Simulation summary

Within DFT-r2SCAN, Li$_{3}$Ce$_{3}$RuSi$_{2}$ (lithium cerium ruthenium silicide) in Amm2 is found to have an E$_{f}$ of -0.40 eV per atom.
SrPtGe (strontium platinum germanide) in I4$_{1}$md was studied in DFT-r2SCAN, where its E$_{f}$ equals -0.95 eV per atom.
CsBiTe$_{4}$ (cesium bismuth telluride) in P4/nbm was studied in r2SCAN+rVV10, where its E$_{f}$ equals -0.45 eV per atom.
CaAgAs (calcium silver arsenide) in Pnma was studied in DFT-r2SCAN, where its E$_{f}$ equals -0.89 eV per atom.
Li$_{3}$MnCuAs$_{2}$ (lithium manganese copper arsenide) in Pmm2 was studied in DFT-r2SCAN, where its E$_{f}$ equals -0.57 eV per atom.
CaIn2S4 in I-4 was studied in DFT-r2SCAN, where its E$_{f}$ equals -1.17 eV per atom.
Li$_{2}$GeF$_{6}$ in P321 was studied in DFT-r2SCAN, where its E$_{f}$ equals -2.96 eV per atom.
ScCo3B in Pm-3m was studied in DFT-r2SCAN, where its E$_{f}$ equals -0.27 eV per atom.
Zr$_{2}$O$_{3}$(C$_{4}$O$_{4}$) in Cmmm was studied in r2SCAN+rVV10, where its E$_{f}$ equals -1.93 eV per atom.
rock-salt PbTe in Fm$\bar{3}$m was studied in DFT-PBEsol, where its E$_{f}$ equals -0.37 eV per atom. Experimentally, PbTe (Fm-3m) has a formation enthalpy of -16.5 kcal/mol, or -0.358 eV/atom (NaCl type, 298 K).
RbAuP in Cmce was studied in r2SCAN+rVV10, where its E$_{f}$ equals -0.54 eV per atom.
TiReO5(CN) in Cm was studied in r2SCAN+rVV10, where its E$_{f}$ equals -1.58 eV per atom.
Within DFT-r2SCAN, Th$_{3}$Ti$_{2}$N$_{6}$ (thorium titanium nitride) in I4/mmm is found to have an E$_{f}$ of -1.82 eV per atom.
intermetallic MgMoAl$_{2}$ in I4/mmm was studied in DFT-r2SCAN, where its E$_{f}$ equals -0.20 eV per atom.
YSbTe in P4/nmm was studied in r2SCAN+rVV10, where its E$_{f}$ equals -1.32 eV per atom.
Pr$_{2}$Ti$_{2}$O$_{5}$S$_{2}$ in I4/mmm was studied in DFT-r2SCAN, where its E$_{f}$ equals -3.14 eV per atom.
Within DFT-r2SCAN, SnSbSeF$_{3}$ in P1 is found to have an E$_{f}$ of -1.75 eV per atom.
Within r2SCAN+rVV10, Sc$_{2}$Zr$_{2}$OSe$_{6}$ in P$\bar{1}$ is found to have an E$_{f}$ of -1.97 eV per atom.
intermetallic HfMo$_{8}$Ga in P$\bar{1}$ (without spin polarization) was studied in DFT-r2SCAN, where its E$_{f}$ equals -0.04 eV per atom.
Ga$_{3}$Si$_{5}$P$_{2}$ in Pmm2 was studied in DFT-PBEsol, where its E$_{f}$ equals -0.12 eV per atom.
intermetallic ZrNb$_{6}$ in I4/mmm was studied in DFT-PBEsol, where its E$_{f}$ equals 0.03 eV per atom.
Within r2SCAN+rVV10, CsPdBr$_{3}$ (cesium palladium bromide) in C2/m is found to have an E$_{f}$ of -1.05 eV per atom.
Y$_{3}$Ag$_{4}$Si$_{4}$ (yttrium silver silicide) in Immm was studied in DFT-r2SCAN, where its E$_{f}$ equals -0.54 eV per atom.
Within r2SCAN+D4, AlOCl in Pca2$_{1}$ is found to have an E$_{f}$ of -2.65 eV per atom. When AlOCl (orthorhombic) is measured, the formation enthalpy is -793.3 kJ/mol (298 K).
Within DFT-r2SCAN, grumiplucite (Bi2HgS4) in C2/m is found to have an E$_{f}$ of -0.39 eV per atom.
Within r2SCAN+D4, Y$_{2}$Se$_{3}$ (yttrium selenide) in Cmcm is found to have an E$_{f}$ of -2.17 eV per atom.
Within DFT-r2SCAN, KBaIrH$_{6}$ (potassium barium iridium hydride) in P4/nmm is found to have an E$_{f}$ of -0.64 eV per atom.
intermetallic SrPt$_{3}$In$_{2}$ in P6/mmm was studied in DFT-r2SCAN, where its E$_{f}$ equals -0.76 eV per atom.
MgB5 in C2/m was studied in DFT-r2SCAN, where its E$_{f}$ equals 0.05 eV per atom.
Within r2SCAN+rVV10, NbMo2Al in Ama2 is found to have an E$_{f}$ of -0.26 eV per atom.
YIr$_{3}$B$_{2}$ (yttrium iridium boride) in P6/mmm was studied in DFT-r2SCAN, where its E$_{f}$ equals -0.76 eV per atom.
Within DFT-HSE06, CuGaGe$_{2}$P$_{4}$ in Pmm2 is found to have an E$_{f}$ of -0.20 eV per atom.